Simulation summary

compound, symmetry, system, functional, remark, result, experimental value
hexagonal chromium disilicide, -, "Re_Si, 1 in 18", DFT (PBEsol), -, substitutional energy 3.1 eV, -
CuAl2-type Ta2Ni(100) surface, I4/mcm, 12.3 Å film, WC, doubtful: it includes the strain energy of another functional's geometry, E_surf 3.3 J/m2, -
Pt2AgTe3, P-3m1, -, MACE-MPA-0 (machine-learned potential), without LO-TO splitting, highest phonon wavenumber at q = 0 (without LO–TO splitting) 181 1/cm, -
hafnium trisulphide, P2_1/m, -, DD-r²SCANH+SOC, -, calculated widest gap in the density of states around E_F 2.287 eV; calculated highest occupied to lowest unoccupied eigenvalue gap 2.287 eV, "optical gap 2.8 eV (ZrSe3 type, optical absorption)"
YNbN2O, Ima2, -, r2SCAN meta-GGA, -, modulus of rigidity (Hill average) 81.67 GPa; Hill Young's modulus E_H 214.5 GPa; highest zone-center phonon frequency of the computed cell 904.6 1/cm; Poisson's ratio from the Hill-averaged bulk and shear moduli 0.313; longitudinal sound speed in the polycrystalline material 7.080 km/s; S-wave velocity of the polycrystalline material 3.693 km/s, -
GeSb2Te4, R3m, "Pt substituting for Ge, 1 in 4", HISS, doubtful, total spin magnetic moment of the cell 2 μ_B; max. atomic spin moment m_s 0.578 μ_B, -
Y4SeS3Te2, C2, -, HSE06 hybrid DFT, -, formation enthalpy -2.1 eV per atom, -
YScPd, P31m, "V_Pd[0] (9-fold site), 27-atom cell", r2SCAN meta-GGA, -, average outward relaxation of the first-neighbor shell around the defect 0.019 Å; greatest distance moved by any host atom 0.227 Å, -